We ran r2SCAN with HSE06 band edges on Y on AlP(001) (remark: this method failed a lab check: a barrier's change between two contacts on one III–V crystal; this method failed a lab check: a barrier's change between two nitrides or other such compounds on Si or Ge) and found that its n-type barrier height is 0.0900 eV and its p-type barrier height is 2.17 eV.
When SrAg<sub>5</sub>(10-10) on an InBr(010) substrate is calculated with r2SCAN+rVV10 with HSE06 band edges (remark: this method failed a lab check: a barrier's change between two metals on one substrate), the n-type barrier height is 0.0767 eV and the p-type barrier height is 1.23 eV.
We ran r2SCAN+rVV10 with HSE06 band edges on NbSe<sub>3</sub>(10-1) on a Ba<sub>2</sub>ZnBi<sub>2</sub>(110) substrate (remark: this method failed a lab check: a barrier's change between two metals on one substrate) and found that its n-type barrier height is 0.484 eV and its p-type barrier height is -0.453 eV.
We ran r2SCAN with HSE06 band edges on the interface between Gd<sub>3</sub>Si<sub>5</sub> and BeTe(110) (remark: this method failed a lab check: a barrier's change between two contacts on one III–V crystal; this method failed a lab check: a barrier's change between two nitrides or other such compounds on Si or Ge; 4f levels left out) and found that its n-type barrier height is 1.53 eV and its p-type barrier height is 0.883 eV.
When Fe<sub>3</sub>Si(110) on a Bi<sub>2</sub>In<sub>4</sub>S<sub>9</sub>(001) substrate is calculated with r2SCAN+rVV10 with HSE06 band edges (remark: this method failed a lab check: a barrier's change between two metals on one substrate), the n-type barrier height is 0.318 eV and the p-type barrier height is 1.99 eV.
We ran r2SCAN+rVV10 with HSE06 band edges on Pt(111) on a RbCl(100) substrate (remark: this method failed a lab check: a barrier's change between two metals on one substrate) and found that its n-type barrier height is 3.08 eV and its p-type barrier height is 3.21 eV.
When Cu(110) on a Bi<sub>2</sub>Se<sub>3</sub>O<sub>10</sub>(100) substrate is calculated with r2SCAN+rVV10 with HSE06 band edges (remark: this method failed a lab check: a barrier's change between two metals on one substrate), the n-type barrier height is 2.00 eV and the p-type barrier height is 2.69 eV.
When ScS(100) on a hexagonal BN(0001) substrate is calculated with r2SCAN+rVV10 with HSE06 band edges (remark: this method failed a lab check: a barrier's change between two metals on one substrate), the n-type barrier height is 1.44 eV and the p-type barrier height is 4.07 eV.
When ZrTe(10-10) on a ZnAl<sub>2</sub>O<sub>4</sub>(110) substrate is calculated with r2SCAN+rVV10 with HSE06 band edges (remark: this method failed a lab check: a barrier's change between two metals on one substrate), the n-type barrier height is 2.06 eV and the p-type barrier height is 3.98 eV.
When a Cu(111)/B<sub>2</sub>O<sub>3</sub>(01−11) stack is calculated with r2SCAN+rVV10 with HSE06 band edges, the n-type barrier height is 3.01 eV.
When I4/mmm Mn2Au(001) on Pnma BaBr2(100), fit 2 is calculated with r2SCAN+rVV10 with HSE06 band edges (remark: this method failed a lab check: a barrier's change between two metals on one substrate), the n-type barrier height is 1.95 eV and the p-type barrier height is 3.24 eV.
We ran r2SCAN+rVV10 with HSE06 band edges on Au(110) on a PbO(100) substrate, fit 2 (remark: this method failed a lab check: a barrier's change between two metals on one substrate) and found that its n-type barrier height is 1.21 eV and its p-type barrier height is 1.69 eV.
Measurements on Rh on GaAs find a Schottky barrier for electrons of 0.9 eV (300 K, n-type, highest reported value). We ran r2SCAN+rVV10 with HSE06 band edges on Rh(111) on a GaAs(111)B substrate (remark: this method failed a lab check: a barrier's change between two metals on one substrate) and found that its n-type barrier height is 0.650 eV and its p-type barrier height is 0.655 eV.
We ran r2SCAN+rVV10 with HSE06 band edges on a Sb(0001)/β-gallia-structured Ga<sub>2</sub>O<sub>3</sub>(100) stack and found that its n-type barrier height is 0.707 eV.
When Zr<sub>5</sub>Te<sub>6</sub>(10-11) on a cubic GeTe(100) substrate is calculated with r2SCAN+rVV10 with HSE06 band edges (remark: this method failed a lab check: a barrier's change between two metals on one substrate), the n-type barrier height is 0.190 eV and the p-type barrier height is 0.0911 eV.
When CuAl<sub>2</sub>(211) on a SrCu<sub>2</sub>O<sub>2</sub>(100) substrate is calculated with r2SCAN+rVV10 with HSE06 band edges (remark: this method failed a lab check: a barrier's change between two metals on one substrate), the n-type barrier height is 1.52 eV and the p-type barrier height is 1.57 eV.